When the gas-phase dissociation AsHF → AsF + H is calculated with r2SCAN-D4//ωB97X-D3(BJ) (remark: not checked against measurements), the BDE at 0 K is 2.78 eV.

We ran ωB97M-V//ωB97X-D3(BJ) on the dissociation of gaseous RhF₂(NH₂) into RhF₂ and NH₂ (remark: not checked against measurements; a ground state's spin is unsure) and found that its BDE at 0 K is 1.79 eV.

We ran CCSD(T)//ωB97X-D3(BJ) on the dissociation of gaseous AlH₃(C₂H₄) into AlH₃ and C₂H₄ (remark: not checked against measurements) and found that its BDE at 0 K is 0.39 eV.

When the gas-phase dissociation GeH2(thf) → GeH(thf) + H (thf: tetrahydrofuran) is calculated with ωB97M-V//ωB97X-D3(BJ) (remark: not checked against measurements), the BDE at 0 K is 3.01 eV.

When the gas-phase dissociation RuCl3Br → RuCl2Br + Cl is calculated with r2SCAN-D4//ωB97X-D3(BJ) (remark: not checked against measurements; a ground state's spin is unsure), the BDE at 0 K is 2.61 eV.

When the dissociation of gaseous RuBr₂(CO)₂ into RuBr₂(CO) and CO is calculated with ωB97M-V//ωB97X-D3(BJ) (remark: not checked against measurements), the BDE at 0 K is 1.47 eV.

We ran r2SCAN-D4//ωB97X-D3(BJ) on the gas-phase dissociation BMe2Cl → BMe2 + Cl (remark: not checked against measurements) and found that its BDE at 0 K is 5.22 eV.

When the gas-phase dissociation GaMe(NMe2)2 → GaMe(NMe2) + NMe2 is calculated with B2GP-PLYP-D3(BJ)//ωB97X-D3(BJ) (remark: not checked against measurements), the BDE at 0 K is 3.24 eV.

When the gas-phase dissociation SiBr2I → SiBrI + Br is calculated with CCSD(T)//ωB97X-D3(BJ) (remark: not checked against measurements), the BDE at 0 K is 2.16 eV.

We ran ωB97M-V//ωB97X-D3(BJ) on the gas-phase dissociation AlMe(iPr) → AlMe + iPr (remark: not checked against measurements) and found that its BDE at 0 K is 1.29 eV.

We ran ωB97M-V//ωB97X-D3(BJ) on HfH → Hf + H (gas phase) (remark: not checked against measurements; an atom's spin-orbit lowering may be too small) and found that its BDE at 0 K is 2.76 eV.

When the CBr₂I + I channel of gas-phase CBr₂I₂ dissociation is calculated with B2GP-PLYP-D3(BJ)//ωB97X-D3(BJ) (remark: not checked against measurements), the BDE at 0 K is 1.68 eV.